Computed values

1. Ni3 Rh3 Ti2 (Pmmm, orthorhombic): DFT-r2SCAN ε_1 at 633 nm 11, ε_2 at 633 nm 52
2. C₁₆H₁₄N₂O₂ (P1̄, triclinic): r²SCAN+rVV10 mean atoms-in-molecules (AIM) basin volume for C 9.9 Å³, mean atoms-in-molecules (AIM) basin volume for H 5.7 Å³, mean atoms-in-molecules (AIM) basin volume for O 16.8 Å³, mean atoms-in-molecules (AIM) basin volume for N 14.0 Å³